At the r²SCAN+rVV10 level, As2 Au1 F12 (space group P-1) shows a mean on site force constant (Au) of 212 N/m, a mean on site force constant (As) of 806 N/m and a mean on site force constant (F) of 191 N/m.
According to r2SCAN, Rh1 Sc1 Si1 (space group Pnma) has a mean on site force constant (Sc) of 122 N/m, a mean on site force constant (Rh) of 171 N/m and a mean on site force constant (Si) of 173 N/m.